| Formula | Symmetry | Case | Theory | ω at 50% κ_ph accumulation (100 nm grains) [1/cm] | ω at 90% κ_ph accumulation (100 nm grains) [1/cm] |
|---|---|---|---|---|---|
| chalcopyrite ZnSiN₂ | - | temp. 600 K | r2SCAN | 110 | 414 |
| thallium palladium oxide TlPd₃O₄ | Fm-3m, no. 225 | temp. 300 K | r2SCAN | 123 | 394 |
| sodium erbium oxide NaErO₂ | C2/c, no. 15 | temp. 300 K | r2SCAN | 69 | 248 |
| FeGa2S4 | I-42m | at 300 K | r2SCAN | 71 | 126 |
| calcium gallium oxide Ca₃Ga₄O₉ | Cmm2, no. 35 | temp. 600 K | r2SCAN | 56 | 242 |
| ordered Sn₀.₂₅Ge₀.₅Si₀.₂₅ | I-42d, no. 122 | temp. 300 K | r2SCAN | 72 | 173 |
| barium chromium niobium oxide Ba₂CrNbO₆ | P6₃/mmc, no. 194 | temp. 300 K | r²SCAN+U | 68 | 298 |
| HoBi2O4Br | P4/mmm | at 300 K | r2SCAN | 71 | 319 |
| lithium strontium cobalt nitride LiSr₂CoN₂ | P4₂/mnm, no. 136 | temp. 600 K | r2SCAN | 79 | 147 |
| TiMg₂SiN₄ | Pmn2₁, no. 31 | temp. 300 K | r2SCAN | 157 | 325 |
| Cs₂ZrI₆O₁₈ | R-3, no. 148 | temp. 300 K | r2SCAN | 35 | 228 |
| sigma-AlNb₂ | - | temp. 300 K | r2SCAN | 94 | 174 |
| rubidium sodium aluminum arsenide Rb₂NaAlAs₂ | Ibam, no. 72 | temp. 300 K | r²SCAN+rVV10 | 47 | 178 |
| ZnMgSeS | P3m1, no. 156 | temp. 300 K | r2SCAN | 65 | 110 |
| CoAuO2 | R-3m | at 600 K | r²SCAN+U | 191 | 339 |
| strontium aluminum molybdenum oxide Sr₃Al₂MoO₉ | P-3m1, no. 164 | temp. 600 K | r2SCAN | 130 | 390 |
| cesium zinc sulfide Cs₂Zn₃S₄ | Ibam, no. 72 | temp. 300 K | r²SCAN+rVV10 | 45 | 131 |
| NiCu₂SiS₄ | Fmm2, no. 42 | temp. 300 K | r2SCAN | 58 | 119 |
| Ca3TeO6 | P21/c | at 300 K | r2SCAN | 80 | 254 |
| rubidium cerium yttrium telluride Rb₃Ce₂YTe₆ | C2/m, no. 12 | temp. 600 K | r²SCAN+rVV10 | 45 | 83 |
| delafossite CrCuO₂ | - | temp. 600 K | r²SCAN+U | 176 | 313 |
| BaMg2Si2O7 | C2/c | at 600 K | r2SCAN | 57 | 411 |
| perovskite RhTbO₃ | - | temp. 300 K | r2SCAN | 91 | 345 |
| CrSnO4 | C2/m | at 300 K | r²SCAN+U | 143 | 316 |
| PbB₂O₃F₂ | P31m, no. 157 | temp. 600 K | r2SCAN | 179 | 663 |
| Ca6S5 | C2/m | at 300 K | r²SCAN+rVV10 | 114 | 199 |
| sodium palladium oxide Na₂PdO₃ | C2/m, no. 12 | temp. 600 K | r2SCAN | 104 | 247 |
| calcium lanthanum telluride CaLa₂Te₄ | I-42d, no. 122 | temp. 600 K | r²SCAN+rVV10 | 40 | 110 |
| AgGa5Se8 | C2 | at 600 K | r2SCAN | 33 | 84 |
| chromium tungsten sulfide CrW₃S₈ | P-6m2, no. 187 | temp. 600 K | r²SCAN+rVV10 | 113 | 159 |
| LaBO₃ | Pnma, no. 62 | temp. 600 K | r2SCAN | 77 | 262 |
| magnesium beryllium telluride MgBeTe₂ | Pmn2₁, no. 31 | temp. 600 K | r²SCAN+rVV10 | 61 | 108 |